Computed values

Compound	Space group	Theory	Result
Ca1 Cr1 O8 P2 Sr1	P-1	r²SCAN+U	mean Cr spin moment together with the spin it induces in its surroundings 4 Bohr magnetons
ZnCoTeO6	P-31c	r²SCAN+U	mean Co spin moment together with the spin it induces in its surroundings 1 Bohr magnetons
PdCrSnO6	P42nm	DFT-r2SCAN	mean Cr spin moment together with the spin it induces in its surroundings 2 Bohr magnetons
MnSb2S4	Pnma	DFT-r2SCAN	mean Mn spin moment together with the spin it induces in its surroundings 5 Bohr magnetons
Ca2 Co1 Ir1 O6	P-1	DFT-r2SCAN	mean Co spin moment together with the spin it induces in its surroundings 3.01 Bohr magnetons; mean Ir spin moment together with the spin it induces in its surroundings 2.55 Bohr magnetons
CdZnPdF6	P-31c	DFT-r2SCAN	mean Pd spin moment together with the spin it induces in its surroundings 2 Bohr magnetons
Ag1 C2 Ca1 O6	C2/c	DFT-r2SCAN	mean Ag spin moment together with the spin it induces in its surroundings 0.90 Bohr magnetons
Br2 Cl4 Cs2 Re1	I4/mmm	r²SCAN+rVV10	mean Re spin moment together with the spin it induces in its surroundings 3 Bohr magnetons
Cr1 O6 Sc1 Te1	P-31c	r²SCAN+U	mean Cr spin moment together with the spin it induces in its surroundings 3 Bohr magnetons
Cs2 Mn1 S2	Ibam	DFT-r2SCAN	mean Mn spin moment together with the spin it induces in its surroundings 4.85 Bohr magnetons
Ca1 F6 Ni2	P-31m	r²SCAN+U	mean Ni spin moment together with the spin it induces in its surroundings 2 Bohr magnetons
Ag2 Eu1 Te2	P-3m1	r²SCAN+U	mean Eu spin moment together with the spin it induces in its surroundings 6.98 Bohr magnetons